{"formula": "BaNiMo₂O₈", "sg": "R-3", "xc": "r2SCAN+U", "isochoric specific heat capacity (298 K) [J g⁻¹ K⁻¹]": 0.439}